First-principles data

TASK on r2SCAN geometries predicts that SiGe (F-43m) at a substitutional P doping level of 3.7×10²⁰ cm⁻³ (Ge-site dopant fraction x = 1.56%) (ordered alloy, periodic array of neutral dopants, at the undoped r2SCAN lattice, no spin-orbit coupling) (remark: not checked against measurements) has an energy of the conduction valley at L relative to the band edge (undoped host) of 0.541 eV and a change on doping in the energy of the conduction valley at L relative to the band edge of 0.032 eV.
r²SCAN gives GaAs (F-43m) at a substitutional Se doping level of 8.1×10²⁰ cm⁻³ (As-site dopant fraction x = 3.7%) (periodic array of neutral dopants, at the undoped r2SCAN lattice, no spin-orbit coupling) (remark: not checked against measurements) an energy of the conduction valley at L relative to the band edge (undoped host) of 0.410 eV and a change on doping in the energy of the conduction valley at L relative to the band edge of 0.050 eV.
r²SCAN gives SiGe (F-43m) with Sb on 1.56% of the Si sites (3.7×10²⁰ cm⁻³) (ordered alloy, periodic array of neutral dopants, at the undoped r2SCAN lattice, no spin-orbit coupling) (remark: not checked against measurements) an energy of the conduction valley at L relative to the band edge (undoped host) of 0.421 eV and a change on doping in the energy of the conduction valley at L relative to the band edge of -0.009 eV.
HSE06 on r2SCAN geometries predicts that GaAs (F-43m) at a substitutional Cd doping level of 6.9×10²⁰ cm⁻³ (Ga-site dopant fraction x = 3.12%) (periodic array of neutral dopants, at the undoped r2SCAN lattice, no spin-orbit coupling) (remark: not checked against measurements) has an energy of the conduction valley at L relative to the band edge (undoped host) of 0.411 eV and a change on doping in the energy of the conduction valley at L relative to the band edge of 0.014 eV.
LAK on r2SCAN geometries predicts that GaAs (F-43m) at a substitutional Te doping level of 8.1×10²⁰ cm⁻³ (As-site dopant fraction x = 3.7%) (periodic array of neutral dopants, at the undoped r2SCAN lattice, no spin-orbit coupling) (remark: not checked against measurements) has an energy of the conduction valley at L relative to the band edge (undoped host) of 0.272 eV and a change on doping in the energy of the conduction valley at L relative to the band edge of -0.022 eV.
r²SCAN gives SiGe (F-43m) at a substitutional In doping level of 2.2×10²⁰ cm⁻³ (Ge-site dopant fraction x = 0.926%) (ordered alloy, periodic array of neutral dopants, at the undoped r2SCAN lattice, no spin-orbit coupling) (remark: not checked against measurements) an energy of the conduction valley at L relative to the band edge (undoped host) of 0.421 eV and a change on doping in the energy of the conduction valley at L relative to the band edge of 0.003 eV.
HSE06 on r2SCAN geometries predicts that GaAs (F-43m) at a substitutional Mg doping level of 6.9×10²⁰ cm⁻³ (Ga-site dopant fraction x = 3.12%) (periodic array of neutral dopants, at the undoped r2SCAN lattice, no spin-orbit coupling) (remark: not checked against measurements) has an energy of the conduction valley at L relative to the band edge (undoped host) of 0.411 eV and a change on doping in the energy of the conduction valley at L relative to the band edge of 0.004 eV.
HSE06 on r2SCAN geometries gives SiGe (F-43m) at a substitutional Sb doping level of 7.3×10²⁰ cm⁻³ (Si-site dopant fraction x = 3.12%) (ordered alloy, periodic array of neutral dopants, at the undoped r2SCAN lattice, no spin-orbit coupling) (remark: not checked against measurements) an energy of the conduction valley at L relative to the band edge (undoped host) of 0.427 eV and a change on doping in the energy of the conduction valley at L relative to the band edge of 0.012 eV.
LAK on r2SCAN geometries gives SiGe:N (F-43m, [N] = 1.5×10²¹ cm⁻³, 6.25% of the Si sublattice) (ordered alloy, periodic array of neutral dopants, at the undoped r2SCAN lattice, no spin-orbit coupling) (remark: not checked against measurements) an energy of the conduction valley at L relative to the band edge (undoped host) of 0.451 eV.
TASK on r2SCAN geometries predicts that GaAs (F-43m) with Bi on 3.12% of the As sites (6.9×10²⁰ cm⁻³) (periodic array of neutral dopants, at the undoped r2SCAN lattice, no spin-orbit coupling) (remark: not checked against measurements) has an energy of the conduction valley at L relative to the band edge (undoped host) of 0.337 eV and a change on doping in the energy of the conduction valley at L relative to the band edge of 0.008 eV.
HSE06 on r2SCAN geometries predicts that SiGe (F-43m) at a substitutional Tl doping level of 7.3×10²⁰ cm⁻³ (Ge-site dopant fraction x = 3.12%) (ordered alloy, periodic array of neutral dopants, at the undoped r2SCAN lattice, no spin-orbit coupling) (remark: not checked against measurements) has an energy of the conduction valley at L relative to the band edge (undoped host) of 0.427 eV and a change on doping in the energy of the conduction valley at L relative to the band edge of 0.011 eV.
r²SCAN predicts that SiGe (F-43m) at a substitutional N doping level of 3.7×10²⁰ cm⁻³ (Si-site dopant fraction x = 1.56%) (ordered alloy, periodic array of neutral dopants, at the undoped r2SCAN lattice, no spin-orbit coupling) (remark: not checked against measurements) has an energy of the conduction valley at L relative to the band edge (undoped host) of 0.421 eV and a change on doping in the energy of the conduction valley at L relative to the band edge of -0.031 eV.
r²SCAN predicts that SiGe (F-43m) with B on 1.56% of the Ge sites (3.7×10²⁰ cm⁻³) (ordered alloy, periodic array of neutral dopants, at the undoped r2SCAN lattice, no spin-orbit coupling) (remark: not checked against measurements) has an energy of the conduction valley at L relative to the band edge (undoped host) of 0.421 eV and a change on doping in the energy of the conduction valley at L relative to the band edge of -0.011 eV.
LAK on r2SCAN geometries gives SiGe (F-43m) with Al on 0.926% of the Ge sites (2.2×10²⁰ cm⁻³) (ordered alloy, periodic array of neutral dopants, at the undoped r2SCAN lattice, no spin-orbit coupling) (remark: not checked against measurements) an energy of the conduction valley at L relative to the band edge (undoped host) of 0.450 eV and a change on doping in the energy of the conduction valley at L relative to the band edge of 0.005 eV.
r²SCAN predicts that SiGe (F-43m) at a substitutional B doping level of 8.7×10²⁰ cm⁻³ (Si-site dopant fraction x = 3.7%) (ordered alloy, periodic array of neutral dopants, at the undoped r2SCAN lattice, no spin-orbit coupling) (remark: not checked against measurements) has an energy of the conduction valley at L relative to the band edge (undoped host) of 0.421 eV and a change on doping in the energy of the conduction valley at L relative to the band edge of -0.034 eV.
HSE06 on r2SCAN geometries predicts that SiGe (F-43m) with P on 3.12% of the Si sites (7.3×10²⁰ cm⁻³) (ordered alloy, periodic array of neutral dopants, at the undoped r2SCAN lattice, no spin-orbit coupling) (remark: not checked against measurements) has an energy of the conduction valley at L relative to the band edge (undoped host) of 0.427 eV and a change on doping in the energy of the conduction valley at L relative to the band edge of -0.022 eV.
HSE06 on r2SCAN geometries predicts that SiGe (F-43m) at a substitutional Bi doping level of 8.7×10²⁰ cm⁻³ (Ge-site dopant fraction x = 3.7%) (ordered alloy, periodic array of neutral dopants, at the undoped r2SCAN lattice, no spin-orbit coupling) (remark: not checked against measurements) has an energy of the conduction valley at L relative to the band edge (undoped host) of 0.430 eV and a change on doping in the energy of the conduction valley at L relative to the band edge of 0.033 eV.
r²SCAN gives GaAs (F-43m) at a substitutional Se doping level of 3.4×10²⁰ cm⁻³ (As-site dopant fraction x = 1.56%) (periodic array of neutral dopants, at the undoped r2SCAN lattice, no spin-orbit coupling) (remark: not checked against measurements) an energy of the conduction valley at L relative to the band edge (undoped host) of 0.410 eV and a change on doping in the energy of the conduction valley at L relative to the band edge of 0.021 eV.
LAK on r2SCAN geometries predicts that SiGe:P (F-43m, [P] = 1.5×10²¹ cm⁻³, 6.25% of the Si sublattice) (ordered alloy, periodic array of neutral dopants, at the undoped r2SCAN lattice, no spin-orbit coupling) (remark: not checked against measurements) has an energy of the conduction valley at L relative to the band edge (undoped host) of 0.450 eV and a change on doping in the energy of the conduction valley at L relative to the band edge of -0.050 eV.
r²SCAN predicts that SiGe (F-43m) at a substitutional In doping level of 7.3×10²⁰ cm⁻³ (Ge-site dopant fraction x = 3.12%) (ordered alloy, periodic array of neutral dopants, at the undoped r2SCAN lattice, no spin-orbit coupling) (remark: not checked against measurements) has an energy of the conduction valley at L relative to the band edge (undoped host) of 0.421 eV and a change on doping in the energy of the conduction valley at L relative to the band edge of 0.017 eV.
TASK on r2SCAN geometries gives GaAs:Te (F-43m, [Te] = 1.4×10²¹ cm⁻³, 6.25% of the As sublattice) (periodic array of neutral dopants, at the undoped r2SCAN lattice, no spin-orbit coupling) (remark: not checked against measurements) an energy of the conduction valley at L relative to the band edge (undoped host) of 0.340 eV and a change on doping in the energy of the conduction valley at L relative to the band edge of -0.035 eV.
HSE06 on r2SCAN geometries predicts that GaAs (F-43m) with Be on 3.12% of the Ga sites (6.9×10²⁰ cm⁻³) (periodic array of neutral dopants, at the undoped r2SCAN lattice, no spin-orbit coupling) (remark: not checked against measurements) has an energy of the conduction valley at L relative to the band edge (undoped host) of 0.411 eV and a change on doping in the energy of the conduction valley at L relative to the band edge of -0.016 eV.
HSE06 on r2SCAN geometries gives SiGe:Al (F-43m, [Al] = 1.5×10²¹ cm⁻³, 6.25% of the Si sublattice) (ordered alloy, periodic array of neutral dopants, at the undoped r2SCAN lattice, no spin-orbit coupling) (remark: not checked against measurements) an energy of the conduction valley at L relative to the band edge (undoped host) of 0.426 eV and a change on doping in the energy of the conduction valley at L relative to the band edge of 0.067 eV.
r²SCAN gives SiGe (F-43m) with N on 0.926% of the Si sites (2.2×10²⁰ cm⁻³) (ordered alloy, periodic array of neutral dopants, at the undoped r2SCAN lattice, no spin-orbit coupling) (remark: not checked against measurements) an energy of the conduction valley at L relative to the band edge (undoped host) of 0.421 eV and a change on doping in the energy of the conduction valley at L relative to the band edge of -0.020 eV.
HSE06 on r2SCAN geometries gives SiGe (F-43m) with Ga on 6.25% of the Si sites (1.5×10²¹ cm⁻³) (ordered alloy, periodic array of neutral dopants, at the undoped r2SCAN lattice, no spin-orbit coupling) (remark: not checked against measurements) an energy of the conduction valley at L relative to the band edge (undoped host) of 0.426 eV and a change on doping in the energy of the conduction valley at L relative to the band edge of 0.021 eV.
TASK on r2SCAN geometries predicts that SiGe:Ga (F-43m, [Ga] = 1.5×10²¹ cm⁻³, 6.25% of the Ge sublattice) (ordered alloy, periodic array of neutral dopants, at the undoped r2SCAN lattice, no spin-orbit coupling) (remark: not checked against measurements) has an energy of the conduction valley at L relative to the band edge (undoped host) of 0.541 eV and a change on doping in the energy of the conduction valley at L relative to the band edge of 0.034 eV.
TASK on r2SCAN geometries predicts that SiGe (F-43m) with Sb on 0.926% of the Ge sites (2.2×10²⁰ cm⁻³) (ordered alloy, periodic array of neutral dopants, at the undoped r2SCAN lattice, no spin-orbit coupling) (remark: not checked against measurements) has an energy of the conduction valley at L relative to the band edge (undoped host) of 0.541 eV and a change on doping in the energy of the conduction valley at L relative to the band edge of 0.010 eV.
TASK on r2SCAN geometries predicts that SiGe (F-43m) at a substitutional Sn doping level of 3.7×10²⁰ cm⁻³ (Si-site dopant fraction x = 1.56%) (ordered alloy, periodic array of neutral dopants, at the undoped r2SCAN lattice, no spin-orbit coupling) (remark: not checked against measurements) has an energy of the conduction valley at L relative to the band edge (undoped host) of 0.541 eV and a change on doping in the energy of the conduction valley at L relative to the band edge of 0.015 eV.
r²SCAN predicts that SiGe (F-43m) at a substitutional Sb doping level of 8.7×10²⁰ cm⁻³ (Si-site dopant fraction x = 3.7%) (ordered alloy, periodic array of neutral dopants, at the undoped r2SCAN lattice, no spin-orbit coupling) (remark: not checked against measurements) has an energy of the conduction valley at L relative to the band edge (undoped host) of 0.421 eV and a change on doping in the energy of the conduction valley at L relative to the band edge of -0.003 eV.
TASK on r2SCAN geometries gives GaAs (F-43m) at a substitutional C doping level of 3.4×10²⁰ cm⁻³ (As-site dopant fraction x = 1.56%) (periodic array of neutral dopants, at the undoped r2SCAN lattice, no spin-orbit coupling) (remark: not checked against measurements) an energy of the conduction valley at L relative to the band edge (undoped host) of 0.338 eV and a change on doping in the energy of the conduction valley at L relative to the band edge of 0.092 eV.
LAK on r2SCAN geometries predicts that SiGe (F-43m) at a substitutional Pb doping level of 7.3×10²⁰ cm⁻³ (Ge-site dopant fraction x = 3.12%) (ordered alloy, periodic array of neutral dopants, at the undoped r2SCAN lattice, no spin-orbit coupling) (remark: not checked against measurements) has an energy of the conduction valley at L relative to the band edge (undoped host) of 0.451 eV and a change on doping in the energy of the conduction valley at L relative to the band edge of 0.006 eV.
HSE06 on r2SCAN geometries predicts that SiGe:B (F-43m, [B] = 1.5×10²¹ cm⁻³, 6.25% of the Si sublattice) (ordered alloy, periodic array of neutral dopants, at the undoped r2SCAN lattice, no spin-orbit coupling) (remark: not checked against measurements) has an energy of the conduction valley at L relative to the band edge (undoped host) of 0.426 eV and a change on doping in the energy of the conduction valley at L relative to the band edge of -0.045 eV.